First-principles data

Pb6S3Se2Te (space group P-3m1), neutral Te-on-Se antisite, 36-atom cell, from the pure elements; PET-OMat-S (machine-learned potential); E_f: 0.4 eV